Computed values

When Ga3As2Sb in I-4m2 is calculated with SevenNet-l3i5 (machine-learned potential), the ΔHf is -0.26 eV per atom.